First-principles data

Within r2SCAN+rVV10, the (001) surface of ZnIn2SnAs4 (space group I-4) (remark: may be polar) is found to have an E_surf of 1.01 J/m2. The (113) surface of PrW2Si2C (space group P4/mmm) was studied in r2SCAN, where its E_surf equals 1.75 J/m2. Within r2SCAN, Ag₃Ge₂Si₃P₆ (110) (space group I-43m, #217) (remark: may be polar) is found to have an E_surf of 1.01 J/m2. Within r2SCAN, CoNi₂Pt (111) (space group P4/mmm, #123) is found to have an E_surf of 1.91 J/m2.